r2SCAN meta-GGA predicts that Ag3SnP7 in P21/m has a d$_{min}$(Sn–first shell) of 2.619 angstrom and a longest center-to-vertex distance in the Sn coordination polyhedron of 2.865 angstrom.